Computed values

According to GGA-PBEsol, Ca1 La4 Mg5 [P2/m, No. 10] has a density of states within about 0.4 eV of the Fermi level of 0.963 states/eV per atom and a highest zone-centre vibration of the computed cell of 216.2 cm⁻¹. At the HSEsol level, In3 La1 Rh2 [P6/mmm, No. 191] shows a density of states within about 0.4 eV of the Fermi level of 0.566 states/eV per atom. At the r²SCAN level, ordered Ta$_{1.75}$Nb$_{0.25}$Pt [I4mm, No. 107] shows a density of states within about 0.4 eV of the Fermi level of 0.745 states/eV per atom, a highest zone-centre vibration of the computed cell of 220.0 cm⁻¹ and an energy of mixing from Nb2Pt and Ta2Pt in the P4/nmm structure of -4.675 meV/atom. According to SG4, Se1 Si2 Te1 Zr2 [P4mm, No. 99] (remark: doubtful: it relaxed to a cell whose proportions differ from the given one's by over 8%) has a density of states within about 0.4 eV of the Fermi level of 0.179 states/eV per atom. According to DFT-LDA, Pt1 Sn1 Te4 [Imma, No. 74] has a density of states within about 0.4 eV of the Fermi level of 0.490 states/eV per atom. According to optB86b-vdW, Ag1 Al4 Co4 Cu1 [Pm, No. 6] has a density of states within about 0.4 eV of the Fermi level of 0.852 states/eV per atom, a spin polarisation near the Fermi level of -28.55 % and a largest spin moment on one atom of 0.909 μB. According to GGA-PBEsol, Ba3 Lu2 O7 [I4/mmm, No. 139] (biaxially strained by +1% in the (110) plane) has a density of states within about 0.4 eV of the Fermi level of 0.898 states/eV per atom, an energy relative to the unstrained cell of 1.981 meV/atom and a mean in-plane stress, positive in tension of 1.785 GPa. At the HSE level, Pt1 W1 [P-1, No. 2] shows a density of states within about 0.4 eV of the Fermi level of 0.442 states/eV per atom. According to r²SCAN+SOC, ordered Hf$_{0.5}$Zr$_{0.5}$Pd$_2$ [Cmmm, No. 65] has a density of states within about 0.4 eV of the Fermi level of 0.515 states/eV per atom. According to DFT-LDA, Ge2 O7 Ti2 [C2/m, No. 12] has a density of states within about 0.4 eV of the Fermi level of 0.418 states/eV per atom and a largest spin moment on one atom of 0.001 μB. At the r²SCAN level, N3 Ti1 W2 [P6$_3$mc, No. 186] shows a density of states within about 0.4 eV of the Fermi level of 0.511 states/eV per atom. At the MS-B86bl level, Ag1 Pt1 [P4/nmm, No. 129] (superlattice with a 4 + 4 repeat) shows a density of states within about 0.4 eV of the Fermi level of 0.775 states/eV per atom. At the r²SCAN level, As7 Ca4 Sn1 [Cm, No. 8] shows a density of states within about 0.4 eV of the Fermi level of 0.211 states/eV per atom and a highest zone-centre vibration of the computed cell of 242.1 cm⁻¹. At the BEEF-vdW level, Nb2 Se1 [P4/nmm, No. 129] shows a density of states within about 0.4 eV of the Fermi level of 0.617 states/eV per atom. At the r²SCAN level, B2 CoGa [Pm-3m] shows a density of states within about 0.4 eV of the Fermi level of 0.571 states/eV per atom. According to AM05, Co1 Pt1 Ru1 V1 [Pmmm, No. 47] has a density of states within about 0.4 eV of the Fermi level of 0.879 states/eV per atom.